Crystal, Symmetry, Method, Result
sodium zinc chromium chloride NaZnCrCl6, P-31c, r2SCAN+U, valence-band separation Ev1 − Ev2 within the VBM spin channel 0.00 eV
rubidium yttrium plutonium selenide Rb3Y2PuSe6, C2/m, r2SCAN+rVV10, valence-band separation Ev1 − Ev2 within the VBM spin channel 0.04 eV; separation of the valence-band edges of the two spin channels 0.96 eV
sodium cerium bismuth sulfide Na2CeBiS4, P2/m, r2SCAN, valence-band separation Ev1 − Ev2 within the VBM spin channel 1.59 eV; separation of the valence-band edges of the two spin channels 1.60 eV
rubidium thallium plutonium bromide Rb3Tl3PuBr8, R-3m, r2SCAN+rVV10, valence-band separation Ev1 − Ev2 within the VBM spin channel 0.00 eV
Eu2ThH8, Immm, r2SCAN, valence-band separation Ev1 − Ev2 within the VBM spin channel 0.00 eV
sodium scandium plutonium selenide Na4ScPu3Se8, R-3m, r2SCAN+rVV10, valence-band separation Ev1 − Ev2 within the VBM spin channel 0.00 eV; separation of the valence-band edges of the two spin channels 1.26 eV
mercury indium vanadium chloride HgInVCl6, C2, r2SCAN+U+rVV10, valence-band separation Ev1 − Ev2 within the VBM spin channel 0.01 eV
rubidium gold protactinium telluride Rb2Au2PaTe4, C2/m, r2SCAN+rVV10, valence-band separation Ev1 − Ev2 within the VBM spin channel 0.98 eV
Sr2CrNbO6, Fm-3m, r2SCAN+U, valence-band separation Ev1 − Ev2 within the VBM spin channel 0.31 eV
potassium beryllium chromium sulfide KBeCrS3, Cmcm, r2SCAN, valence-band separation Ev1 − Ev2 within the VBM spin channel 0.01 eV
sodium promethium plutonium sulfide Na4Pm3PuS8, R-3m, r2SCAN, valence-band separation Ev1 − Ev2 within the VBM spin channel 0.06 eV; separation of the valence-band edges of the two spin channels 1.42 eV
lead technetium fluoride Pb2TcF8, C2/m, r2SCAN, valence-band separation Ev1 − Ev2 within the VBM spin channel 0.01 eV